* sapphire (aluminum(III) oxide), interstitial hydrogen complexed with aluminum-site carbon, charge -1, spin 1/2, about C1 symmetry, nucleus: C with 1 H at 1.05 Å and 2 O at 1.40 to 1.42 Å, part of the defect and with the most spin: PBEsol on HSE06 geometries (remark: this charge is never the stable one) ¹³C isotropic hyperfine parameter a_iso 395 MHz, dipolar ¹³C hyperfine coupling constant T (A∥ = a_iso + 2T) 72.1 MHz, N↑ − N↓ in the atom's Voronoi cell 0.656 electrons
* clean monoclinic HfO₂(001), ordered monolayer of the amine C12H27N (R-NH2 → RNH2*, R = dodecyl), coverage 2.53 molecules nm⁻², 2 per surface cell: r²SCAN+rVV10 on rev-vdW-DF2 geometries (remark: not checked against measurements; includes a rearrangement of the surface) energy of reaction per attached molecule starting from the unfunctionalised substrate and the gas (negative if downhill) -2.76 eV
* an N dangling bond (backed by two Si) near the interface of Si4O5N2 on Si(001), 4.6 Å into the amorphous Si4O5N2 from interface 2, total charge 0, reaction: N• + H2 → N-H + H: r²SCAN + transition-state theory with a kT/h prefactor (remark: one path at one site in one model; not checked against measurements) log10 of the ZPE-corrected reverse rate constant in s⁻¹ at 125 °C 5.9, log10 of the ZPE-corrected reverse rate constant in s⁻¹ at 400 °C 9.0
* splitting of surface-bound Si₂H₆ into 2 surface-bound SiH₃ fragments on iridium(111) with a pre-existing silicon coverage of 7.8 atoms per nm², 1.03 nm² surface supercell: harmonic transition-state theory on RPBE//rev-vdW-DF2 (remark: the reactant is unbound in this method, so this means little) base-10 logarithm of the forward reaction rate constant in s⁻¹ at 200 °C 1.7, base-10 logarithm of the forward reaction rate constant in s⁻¹ at 300 °C 3.3, base-10 logarithm of the forward reaction rate constant in s⁻¹ at 400 °C 4.4